When LaYNpO6 (P-31c, trigonal) is calculated with r²SCAN, the distance between the nearest neptunium and oxygen atoms is 2.07 Å, the distance between the nearest yttrium and oxygen atoms is 2.26 Å and the distance between the nearest lanthanum and oxygen atoms is 2.47 Å.

When Ce3Mg2Pt3Ga (Amm2, orthorhombic) is calculated with r²SCAN, the distance between the nearest platinum and gallium atoms is 2.64 Å, the distance between the nearest magnesium and platinum atoms is 2.72 Å and the distance between the nearest cerium and platinum atoms is 3.00 Å.

When Hf3Co2Ir (Cmmm) is calculated with r²SCAN, the distance between the nearest hafnium and cobalt atoms is 2.75 Å and the distance between the nearest hafnium and iridium atoms is 2.78 Å.

When Sc3HfIr2 (Pmc21, orthorhombic) is calculated with r²SCAN, the distance between the nearest hafnium and iridium atoms is 2.62 Å and the distance between the nearest scandium and iridium atoms is 2.66 Å.

When SrRhGa2 (R-3m, rhombohedral) is calculated with r²SCAN, the distance between the nearest rhodium and gallium atoms is 2.53 Å and the distance between the nearest strontium and gallium atoms is 3.31 Å.

When La5GaSe4 (I4/m, tetragonal) is calculated with r2SCAN+rVV10, the distance between the nearest lanthanum and gallium atoms is 3.05 Å and the distance between the nearest lanthanum and selenium atoms is 3.06 Å.

When Ta4BTe8 (Pbam, orthorhombic) is calculated with r2SCAN+rVV10, the distance between the nearest tantalum and boron atoms is 2.21 Å, the distance between the nearest tantalum and tellurium atoms is 2.74 Å and the d_NN(Te–Te) is 2.79 Å.

When MgNiPtAl (F-43m) is calculated with r²SCAN, the distance between the nearest magnesium and nickel atoms is 2.61 Å, the distance between the nearest magnesium and platinum atoms is 2.61 Å and the distance between the nearest nickel and aluminum atoms is 2.61 Å.

When CoPt4Cu (P4/mmm, tetragonal) is calculated with r²SCAN, the distance between the nearest cobalt and platinum atoms is 2.63 Å and the distance between the nearest platinum and copper atoms is 2.64 Å.

We ran r2SCAN+rVV10 on Zn2MnTe3 (Cc, monoclinic) and found that its distance between the nearest zinc and tellurium atoms is 2.64 Å and its distance between the nearest manganese and tellurium atoms is 2.70 Å.

We ran r2SCAN+rVV10 on PbSCl (C2/m, monoclinic) and found that its d_NN(S–S) is 2.06 Å, its distance between the nearest lead and sulfur atoms is 2.93 Å and its distance between the nearest lead and chlorine atoms is 2.95 Å.

We ran r²SCAN on Sr2Zn (Pnma) and found that its distance between the nearest strontium and zinc atoms is 3.31 Å.